Simulation summary

With r²SCAN, we obtain for Sr2CrN3 (P-1) an electron Frohlich coupling of 2.26, an electron polaron binding of 105 meV, an electron polaron mass of 2.3 m_e and a mean longitudinal polar phonon of 45 meV.

With r²SCAN+SOC, we obtain for n-type carriers in SrZr(PO$_4$)$_2$ (#2) (remark: The electrons are so heavy that they may hop rather than move in bands, which the calculation assumes) a Seebeck coefficient at 900 K (doping 1e+18 per cm³) of -807 μV/K, a Seebeck coefficient at 900 K (doping 1e+19 per cm³) of -609 μV/K, a Seebeck coefficient at 900 K (doping 1e+20 per cm³) of -410 μV/K and a Seebeck coefficient at 900 K (doping 1e+21 per cm³) of -209 μV/K.

With r²SCAN+SOC, we obtain for electrons in KAuS (Cmcm) a Seebeck coefficient at 300 K (doping 1e+18 per cm³) of -454 μV/K, a Seebeck coefficient at 300 K (doping 1e+19 per cm³) of -258 μV/K, a Seebeck coefficient at 300 K (doping 1e+20 per cm³) of -90 μV/K and a Seebeck coefficient at 300 K (doping 1e+21 per cm³) of -33 μV/K.

Calculations on p-type conduction in Ba$_3$BN$_3$ (#123) with HSE06+SOC yield a highest power factor over relaxation time (300 K) of 16 ×10¹⁰ W/(m K² s), a highest power factor over relaxation time (600 K) of 53 ×10¹⁰ W/(m K² s) and a highest power factor over relaxation time (900 K) of 90 ×10¹⁰ W/(m K² s).

Calculations on NaAlO2 (Pna21) with r²SCAN (remark: signs depend on the cell's orientation) yield a piezoelectric strain coefficient (d15) of -9.1 pC/N, a piezoelectric strain coefficient (d24) of -5.2 pC/N, a piezoelectric strain coefficient (d31) of 0.1 pC/N, a piezoelectric strain coefficient (d32) of -7.7 pC/N and a piezoelectric strain coefficient (d33) of 9.4 pC/N.

With r²SCAN, we obtain for LaB$_2$C$_2$ (#127) a vibrational free energy (50 K) of 106 meV/atom, a vibrational free energy (100 K) of 105 meV/atom, a vibrational free energy (200 K) of 99 meV/atom, a vibrational free energy (298 K) of 88 meV/atom, a vibrational free energy (600 K) of 26 meV/atom and a vibrational free energy (1000 K) of -106 meV/atom.

With r²SCAN+SOC, we obtain for n-type carriers in Mg$_2$Si$_2$AsP$_3$ (#5) a highest power factor over relaxation time (with a coefficient of at least 100 microvolt per K, 300 K) of 2.5 ×10¹⁰ W/(m K² s), a highest power factor over relaxation time (with a coefficient of at least 100 microvolt per K, 600 K) of 12 ×10¹⁰ W/(m K² s) and a highest power factor over relaxation time (with a coefficient of at least 100 microvolt per K, 900 K) of 37 ×10¹⁰ W/(m K² s).

With r²SCAN+U, we obtain for ErCoO$_3$ (erbium cobaltate) (#62) a rms displacement along one axis at 0 K (Er) of 0.029 Å, a rms displacement along one axis at 0 K (Co) of 0.032 Å and a rms displacement along one axis at 0 K (O) of 0.051 Å.

Calculations on LiNbO3-type lithium osmate (at a temperature of 600 K) with r²SCAN yield a frequency below which heat is carried in 100 nm grains (50%) of 93 cm-1 and a frequency below which heat is carried in 100 nm grains (90%) of 343 cm-1.

With r²SCAN+U, we obtain for MnGeTeO$_6$ (#163) (at a temperature of 300 K) a lattice thermal conductivity (a) of 13 W/(m K), a lattice thermal conductivity (b) of 13 W/(m K) and a lattice thermal conductivity (c) of 5.6 W/(m K).

Calculations on Ag2FeGeSe4 (Pmn21) with r²SCAN yield a mean on site force constant (Ag) of 48 N/m, a mean on site force constant (Fe) of 112 N/m, a mean on site force constant (Ge) of 184 N/m and a mean on site force constant (Se) of 117 N/m.

With r²SCAN, we obtain for Sr2Rh5B4 (Fmmm) a rms displacement at 298 K (Sr, a) of 0.085 Å, a rms displacement at 298 K (Sr, b) of 0.075 Å, a rms displacement at 298 K (Sr, c) of 0.081 Å, a rms displacement at 298 K (Rh, a) of 0.058 Å, a rms displacement at 298 K (Rh, b) of 0.066 Å and a rms displacement at 298 K (Rh, c) of 0.064 Å.